DFT results

* amorphous SiO2 surface of 4.1 OH/nm² carrying the O-MoOCl3* product of the MoOCl4 step O-H* + MoOCl4 → O-MoOCl3* + HCl, reaction MoOCl3* + H2 → MoHCl3(OH)*, surface cell area 1.45 nm², p = 10 Pa: transition-state theory on rev-vdW-DF2//r²SCAN+rVV10 (remark: not checked against measurements; one patch of a glass that a learned potential made; the slab has a lower form; with estimated vibrations) log k (base 10, k in s⁻¹) for the surface reaction from the adsorbed state at 250 °C -11.2
* the aqueous cleavage of the Ge-H bond of GeH2(SiH3)-H (a cluster model of SiGe) by HF, 3 further explicit waters, etchant at 1 mol/L, direct path with no adduct: PBE0-D3(BJ)/SMD//B3LYP-D4 (remark: this method missed its lab check) G_rel of the reactant complex (RC) at 25 °C, with the infinitely separated reactants set to zero 27.9 kJ mol⁻¹, ΔG‡ vs. separated reactants (Ge–F formation, Ge–H cleavage, 4 H transfers, 25 °C) 141.8 kJ mol⁻¹, product-complex free energy at 25 °C, referenced to the free reactants 29.6 kJ mol⁻¹
* non-crystalline InGaZnO4 carrying 6.9 OH per nm² of surface, N atom (bonded to 2 C and Zr, and to Ga of the surface) of intact adsorbed Zr(NMe2)4, at a coverage of 0.86/nm²: r²SCAN ΔSCF on r²SCAN+rVV10 geometries (remark: not checked against measurements; one small patch, and a learned potential made the glass; the surface is metastable, as it has a lower form; at best metastable, as a reacted form is lower) ΔE_b(N 1s) vs. gas-phase Zr[N(CH3)2]4 (N bonded to 2 C and Zr) 0.54 eV, initial-state effect on the N 1s XPS shift from N bound to 2 C and Zr in the free Zr(NMe2)4 molecule 1.42 eV, final-state (screening) part of the N 1s shift (relative to N bonded to 2 C and Zr in gaseous Zr(NMe2)4) -0.88 eV
* F-bearing a-Al2O3 + 7.2 HF(ads)/nm² in a rearranged geometry, removal of one surface atom as H2O(g), 1.11 nm² supercell: RPBE//r²SCAN+rVV10 (remark: not checked against measurements; a rebuilt layer, which a real surface needn't reach; an upper bound; one patch of a glass that a learned potential made) minimum removal energy over the sites sampled, any ligands coming from the surface 0.81 eV
* amorphous Ga2O3, O atom (bonded to 3 Ga; 2.32 Å from the defect) at an O vacancy holding one H (charge +1; as H on metal; the missing O was bonded to 3 Ga; nearest metals Ga at 1.7 Å, Ga at 1.8 Å, Ga at 2.4 Å, Ga at 3.0 Å and Ga at 3.1 Å): DFT (r2SCAN) (remark: such values missed their lab check; a learned potential made the glass; includes a lasting rearrangement of the glass) ¹⁷O C_Q 4.33 MHz, asymmetry parameter of the nuclear quadrupole interaction 0.34
* gas-phase dissociation NMe2Pr → CH2NMe2 + C2H5, parent molecule: N,N-dimethylpropylamine: CCSD(T)//ωB97X-D3(BJ) (remark: not checked against measurements) ΔE_diss(0 K) 3.40 eV
* adlayer of dmap on Ni/Si-terminated NiSi(111), 1.54 nm² cell, dmap: 1-dimethylamino-2-propoxide: optB88-vdW//rev-vdW-DF2 (remark: not checked against measurements) coverage-dependent average formation energy per adsorbate, θ = 0.6 nm⁻², relative to CH4, H2O, NH3 and H2 in the gas phase 2.28 eV, coverage-dependent average formation energy per adsorbate, θ = 1.3 nm⁻², relative to CH4, H2O, NH3 and H2 in the gas phase 2.36 eV, coverage-dependent average formation energy per adsorbate, θ = 1.9 nm⁻², relative to CH4, H2O, NH3 and H2 in the gas phase 2.44 eV, coverage-dependent average formation energy per adsorbate, θ = 2.6 nm⁻², relative to CH4, H2O, NH3 and H2 in the gas phase 2.37 eV, coverage-dependent average formation energy per adsorbate, θ = 3.9 nm⁻², relative to CH4, H2O, NH3 and H2 in the gas phase 2.90 eV
* amorphous mixed oxide of indium, gallium and zinc in the atomic proportions 2:1:2, Zn atom (bonded to 5 O at 1.91 to 2.34 Å), pristine, quenched model 3: DFT (r2SCAN) (remark: such values missed their lab check; a learned potential made the glass) QCC C_Q for Zn-67 -23.9 MHz, asymmetry parameter of the nuclear quadrupole interaction 0.48